Simulation summary

[rev-vdW-DF2] surface reaction BN(ads) → B(ads) + N(ads) on Ir(211) (remark: the barrier may be too low, as DFT didn't follow the whole path): stretched B-N bond length in the TS geometry (bond breaking) = 2.38 Å, magnitude of the TS imaginary frequency with the slab atoms held fixed = 165 1/cm, transition-state net Bader charge of the adsorbate = -0.32 e, ZPVE correction to the forward barrier height = -0.03 eV
[rev-vdW-DF2] splitting of adsorbed BN into boron and nitrogen adatoms on the nickel-terminated (100) face of delta-phase Ni₂Si (axes chosen so that b < a < c) (remark: the saddle has no imaginary mode on a rigid slab; the surface itself rearranges): stretched B-N bond length in the TS geometry (bond breaking) = 2.19 Å, transition-state net Bader charge of the adsorbate = -1.41 e, ZPVE correction to the forward barrier height = -0.04 eV
[rev-vdW-DF2] the reaction BN* → B* + N* on Al-terminated γ-TiAl(110): stretched B-N bond length in the TS geometry (bond breaking) = 2.28 Å, magnitude of the TS imaginary frequency with the slab atoms held fixed = 357 1/cm, transition-state net Bader charge of the adsorbate = -3.55 e, ZPVE correction to the forward barrier height = -0.07 eV
[rev-vdW-DF2] the reaction BH2N(C(CH3)(NCH(CH3)2))(CH(CH3)2)* → iPr-amd* + BH2* on Cu(111), iPr-amd: N,N'-diisopropylacetamidinate: stretched B-N bond length in the TS geometry (bond breaking) = 2.58 Å, magnitude of the TS imaginary frequency with the slab atoms held fixed = 89 1/cm, transition-state net Bader charge of the adsorbate = -0.56 e, ZPVE correction to the forward barrier height = -0.10 eV
[rev-vdW-DF2] the reaction BHN(CH3)2* → N(CH3)2* + BH* on Mo(321): stretched B-N bond length in the TS geometry (bond breaking) = 2.32 Å, magnitude of the TS imaginary frequency with the slab atoms held fixed = 155 1/cm, transition-state net Bader charge of the adsorbate = -0.99 e, ZPVE correction to the forward barrier height = -0.08 eV